First-principles data

| compound | symmetry | case | method | remark | result |
|---|---|---|---|---|---|
| ordered P2Te0.25Se2.75 | P1 | - | rev-vdW-DF2 | - | ΔH_f 0.0 eV/atom |
| B2 PdAl | Pm-3m | -0.8% biaxial strain in the (001) plane | LAK | doubtful: the k-mesh, or the interpolation on it, may be too coarse | mean atomic volume 15 Å^3/atom |
| Hf2Co3Si4 | P-3m1 | - | PET-OMat-S (machine-learned potential) | - | C44 44.03 GPa; ν (Hill average) 0.369; longitudinal sound speed in the polycrystalline material 4.960 km s⁻¹; shear sound speed (polycrystalline) 2.262 km s⁻¹; θ_D^el 306.7 K |
| InGa2AlP4 | I-4 | - | DFT-PBEsol | - | mean atomic volume 21 Å^3/atom |
| Pb2ZrTiO6 | Pmm2 | +0.75% biaxial strain in the (001) plane | r2SCAN+rVV10 | doubtful | CBM effective mass 1.12 m₀ |
| ZrNiSi2 | Cmcm | - | DFT-r2SCAN | - | mean atomic volume 15 Å^3/atom |
| WMoS3Se | - | two-dimensional structure, -1% uniaxial strain in its plane, at right angles to a shortest lattice vector | WC | - | calculated E_g 1.7 eV |
| WMoCo8Al2 | P3m1 | - | DFT-HSE06 | - | net magnetization 1.4 Bohr magnetons per atom |